Simulation summary

crystal	space group	case	method	result
Ru2CoNiAl4	P4/mmm	Pd substituting for Ru (site 1 of 2), 1 in 8	GGA-PBEsol	density of states within about 0.4 eV of the Fermi level 0.284 states/eV per atom
AlAu$_{6}$La$_{2}$	P-3m1	-	r²SCAN+D3(BJ)-ATM	density of states within about 0.4 eV of the Fermi level 0.435 states/eV per atom
Ag$_{2}$TeS(100) surface	Cmc2$_{1}$	film 4.4 angstroms in thickness	LDA	ionization energy 5.10 eV
La8Bi4SbTe3	R-3m	neutral La vacancy (next to 3 Bi and 3 Te), 32-atom cell	r²SCAN	mean outward shift of the defect site's first shell of neighbours -0.001 Å; largest shift of a host atom 0.064 Å